DFT results

DD-PBE0 on HSE06 geometries predicts that a Mg$_\text{Si}$-Ti$_\text{Si}$ pair in 4H-silicon carbide (4H polytype, charge -1, spin 1/2, on the quasi-cubic site of Si and the quasi-cubic site of Si, about C1 symmetry, nucleus: C with 3 Si at 1.85 to 1.87 Å and 1 Mg at 2.18 Å, with the most spin) has a ¹³C Fermi contact term a of 39.8 MHz, an axial component b of the carbon-13 hyperfine tensor (A∥ = a + 2b) of 48.4 MHz and a spin-up minus spin-down electron count in the atom's Voronoi cell of 0.509 electrons.

PBEsol on HSE06 geometries gives a B$_\text{C}$-C$_\text{i}$ pair in cubic C (carbon) in Fd$\bar{3}$m (charge 0, spin 1/2, about Cs symmetry, nucleus: C with 2 C at 1.25 to 1.35 Å and 1 B at 1.54 Å, part of the defect and with the most spin) a ¹³C Fermi contact term a of 56.6 MHz, an axial component b of the carbon-13 hyperfine tensor (A∥ = a + 2b) of 71.6 MHz and a spin-up minus spin-down electron count in the atom's Voronoi cell of 0.592 electrons.